Simulation summary

compound & symmetry & theory & volume [Å3/atom] \\
\hline
Ag2Ga2TeS3 & C2 & r2SCAN+rVV10 & 23.1 \\